Computed values

According to RPBE//r2SCAN+rVV10, the etch step (*Ge)GeCl3 → *GeCl + GeCl2(g) (GeCl2 leaving) on H-terminated Ge(111) (one H per surface Ge atom) (1.25 nm² slab model) (remark: r2SCAN+rVV10 missed its lab check on barriers) has an energy barrier of 0.95 eV, a ΔE‡_rev (adsorbed products → TS) of 0.70 eV and an overall energy barrier (largest increase from any state to a subsequent one, including desorption) of 0.95 eV.
At the ωB97M-V//r2SCAN+rVV10 level, the reaction O-WCl4* + H2O → O-WCl3(OH)* + HCl (co-reactant's ligand exchange; following O-H* + WCl5 → O-WCl4* + HCl; the grafted W is bonded to one O of the surface) on hydroxylated α-Al2O3(0001), with 15.3 bridging OH per nm² (1.37 nm² cell) (remark: r2SCAN+rVV10 missed its lab check on barriers) shows an Ea from the adsorbed state of 1.01 eV, a ΔETS with reactants at infinite separation as reference of 0.30 eV, a ΔE‡_rev (adsorbed products) of 0.54 eV and an overall energy barrier including desorption (largest rise from any state to a later one) of 1.01 eV.
According to ωB97M-V//r2SCAN+rVV10, the reaction O-H* + Sb(NMe2)3 → O-Sb(NMe2)2* + HNMe2 (first ligand exchange) on α-cristobalite SiO2(101) with 4.9 single silanols per nm² (1.63 nm² cell) (remark: r2SCAN+rVV10 missed its lab check on barriers; a barrierless path may exist) has an Ea from the adsorbed state of 0.21 eV, a ΔETS with reactants at infinite separation as reference of -0.82 eV, a reverse reaction barrier measured from an intermediate of 0.34 eV and an overall energy barrier including desorption (largest rise from any state to a later one) of 0.21 eV.
According to rev-vdW-DF2//r2SCAN+rVV10, the reaction Si-H* + BMe3 → Si-BMe2* + CH4 (ligand exchange on a hydrogen-ended surface) on Si(100)-(2×1), with one H on each dimer atom (1.18 nm² cell) (remark: not checked against measurements) has an activation energy Ea measured from the adsorbed state of 0.91 eV, a saddle-point energy relative to the reactant asymptote of 0.60 eV, a ΔE‡_rev (adsorbed products → TS) of 0.98 eV and an overall energy barrier including desorption (largest rise from any state to a subsequent one) of 0.91 eV.
According to rev-vdW-DF2//r2SCAN+rVV10, the reaction Si2H6(g) → Si2H5* + H* (dissociative adsorption; Si2H5 goes to the Ge atom and H to the Si atom) at the two atoms of one dimer (bare Si and bare Ge) on clean Si0.5Ge0.5(001)-(2×1) at the in-plane lattice constant of Si (−2.0% strain) (lateral cell area of 2.36 nm²) (remark: r2SCAN+rVV10 missed its lab check on barriers; one random arrangement of the alloy) has an Ea from the adsorbed state of 0.33 eV, a ΔETS with reactants at infinite separation as reference of -0.23 eV, a ΔE‡_rev of 1.58 eV and an overall energy barrier (largest rise from any state to a later one) of 0.33 eV.
At the RPBE//r2SCAN+rVV10 level, the etch step (*N)2(*NH)SiF + HF(g) → (*N)2SiF2···*NH2 (HF adding across the Si-N back bond (to *NH)) on amorphous Si3N4 surface with 4.3 F/nm² and 4.3 NH/nm² (reacting Si with initial Si–F 1.59 Å and Si–N 1.69, 1.80 and 1.84 Å, 1.16 nm² supercell) (remark: r2SCAN+rVV10 missed its lab check on barriers; its edge-sharing tetrahedra may be unusually reactive; one patch of a glass that a learned potential made; one site of one small amorphous model; the surface is metastable, as it has a lower form) shows an Ea (from the adsorbed state) of 1.84 eV and a saddle-point energy relative to the separated-reactant asymptote of 1.60 eV.